Ge(100)-(2×1), with one OH and one H on each dimer, and every OH on the same side of the row, In atom (in C2H6In; bonded to 2 C, and to 2 O of the surface) of the adsorbed product of the step O-H* + InMe3 → O-InMe2* + CH4, coverage 0.78 per nm²; r2SCAN+rVV10 (remark: the product may have lower forms); shortest In-C bond distance 2.14 Å; maximum bond distance r_max(In–C) 2.15 Å; shortest adsorbate–surface In–O distance 2.09 Å; d_max(In–O_surf) 2.37 Å; height h above the top non-H atom of the adsorbate-free slab 1.3 Å
hydroxyl-covered m-HfO₂(-111) with terminal OH at 2.3/nm², bridging OH at 2.3/nm² and H₂O at 2.3/nm², In atom (in C2H6In; bonded to 2 C, and to 2 O of the surface) of the adsorbed product of the step O-H* + InMe3 → O-InMe2* + CH4, adsorbate coverage of 0.76 per nm²; r2SCAN+rVV10 (remark: the product may have lower forms); shortest In-C bond distance 2.15 Å; maximum bond distance r_max(In–C) 2.16 Å; shortest adsorbate–surface In–O distance 2.14 Å; d_max(In–O_surf) 2.21 Å; height h above the top non-H atom of the adsorbate-free slab 1.2 Å